{"compound": "Li2CrO3", "space_group": "Cc", "method": "DFT-PBEsol", "calculated E_gap [eV]": 0.00}
{"compound": "AlGaCdS₄", "system": "atomically thin sheet", "method": "DFT-HSE06", "calculated E_gap [eV]": 0.00}